Computed values

Q: What does optB88-vdW//rev-vdW-DF2 give for the step BH₃* + Cl* → BH₂* + HCl* on Rh(111) with a preadsorbed Cl coverage of 6.0 nm⁻² (cell cross-section 1.01 nm^2) (remark: the same calculation in rev-vdW-DF2 missed its lab check on clean surfaces' barriers; the barrier may be too high, as the path starts above the reactants' lowest state; the layer rearranges into a higher form than its reference, and a lower one may exist; only an estimate, as no saddle converged)?
A: The activation barrier from the separately adsorbed reactants is 1.17 eV and the reverse activation barrier from the separately adsorbed products is 0.86 eV.

Task: estimate the rev-vdW-DF2 result for O in place of one N atom 4.3 Å below the TiN(100) surface (remark: this method missed its lab check on pure metals; run without spin, though it may be magnetic).
Answer: substitution energy (O taken from gaseous H2O minus H2, N returned to gaseous NH3 minus 3/2 H2) -0.05 eV